{"formula": "an In vacancy near the interface of Al2O3 on cation-terminated In0.5Ga0.5As(001)", "case": "0.3 Å into the In0.5Ga0.5As from interface 2, the lower cation-terminated (001) face of In0.5Ga0.5As against Al2O3, at a site bonded to 2 As + 3 O", "xc": "HSE", "remark": "one site in one model; one charge is only metastable; includes a wider rearrangement of the stack; not converged with the cell's size; this method missed its lab check", "Franck–Condon (vertical) charge transition level, 0 → -1, above the In0.5Ga0.5As valence band edge [eV]": 0.33, "reorganisation energy released in charge state -1 after vertical charge transition from 0 [eV]": 0.47, "configuration coordinate displacement ΔQ for the 0/-1 transition [amu^½ Å]": 5.1}